Computed values

* gaseous GeCl2(NEt2)⁻, singlet, anion of: dichloro(diethylamido)germanium: ωB97X-D3(BJ) shortest Ge–Cl bond length (central atom to ligand) 2.314 Å, longest center-to-ligand Ge–Cl distance 2.356 Å, Ge–N separation 1.881 Å, bond angle ∠(Cl–Ge–Cl) 95 °, minimum bond angle θ(Cl–Ge–N) 96 °, largest chlorine–germanium–nitrogen bond angle 98 °
* gaseous GeCl4(NH2Me): PBE0-D3(BJ) closest Ge-Cl separation between the central atom and its ligands 2.164 Å, d_max(Ge-Cl), center to ligand 2.184 Å, Ge-N bond distance, center to ligand 2.199 Å, IAO atomic charge at the Ge center 1.02 e, atoms-in-molecules (AIM) charge of the central Ge atom 2.01 e